DFT results

With PET-OMAD-S (machine-learned potential), we obtain for MgZn<sub>7</sub>O<sub>8</sub> in #156 (ε<sub>biax</sub> = -3% in the (0001) plane) an average volume per atom of 11.5 Å3/atom.
With PET-OMAD-S (machine-learned potential), we obtain for ZrTa5C6 in P-3m1 an average volume per atom of 11.2 Å3/atom.
With DFT (LDA), we obtain for Pb2ZrTiO6 in Pmm2 (+1.5% biaxial strain in the (010) plane) an average volume per atom of 13.4 Å3/atom.
Calculations on LaYAl2O6 in R32 (+1.2% uniaxial strain along [11-20]) with PET-MAD-S 1.6+D3(BJ) (machine-learned potential) yield an average volume per atom of 10.5 Å3/atom.